DFT results

When SnGe [R-3m] (-4.5% (11-20) biaxial strain, out-of-plane dimension fixed) is calculated with r2SCAN, the average distance from each atom to its closest neighbor is 2.531 Å, the shortest Ge–neighbor distance in the first coordination shell is 2.500 Å and the maximum distance from Ge to its first-shell neighbors is 2.561 Å.